Calculated properties

1. ZnTe:Li (F-43m, N_Li = 2.8×10²⁰ cm⁻³, 1.56% of Zn sites), periodically repeated neutral dopants, r2SCAN+rVV10 lattice constants of the pristine host, site symmetry -43m: r²SCAN (remark: not checked against measurements) avg. NN bond length at the Li atom 2.650 Å, deviation of the lithium position from the ideal site 0.00 Å, mean nearest-neighbour distance at the substitution site in the pristine host 2.633 Å